Relaxed structures from a DFT study of the gas-phase protolysis Ta(CH3O)Cl4 + CH3OH → Ta(CH3O)2Cl3 + HCl

They can include metastable forms and fragments. Learned potentials proposed many of the starting structures.

The reactants' complex (2 C, 4 Cl, 7 H, 2 O and 1 Ta atoms, singlet), relaxed in ωB97X-D3(BJ):
16
pbc="F F F"
Ta 0.14 0.526 -0.203
C 0.308 0.065 -3.312
H 1.305 0.091 -3.775
H -0.065 -0.97 -3.27
H -0.389 0.695 -3.885
O 0.401 0.566 -1.998
Cl -2.106 1.281 -0.18
Cl 0.833 2.696 0.284
Cl 2.211 -0.297 0.496
Cl -0.67 -1.694 -0.335
C -0.124 -0.775 2.875
H 0.953 -0.965 2.823
H -0.406 -0.476 3.894
H -0.677 -1.67 2.554
O -0.395 0.321 1.977
H -1.318 0.606 2.054
